Li12Ag6In (R-3), (32-51) surface by r2SCAN meta-GGA -> surface energy 0.7 J/m2
HfN2Ti3(0 0 1) (Amm2) by DFT (PBEsol) -> surface energy 2.5 J/m2
Be8Cd15O24Pd(1 1 -1) (P1) by r2SCAN meta-GGA -> surface energy 0.9 J/m2
ZnSe (P63mc), (11-20) surface by r2SCAN+rVV10 -> surface energy 0.6 J/m2; vs lab value: ZnSe (F-43m): surface energy 0.6 J/m² ((110) face, fracture energy, fracture experiments)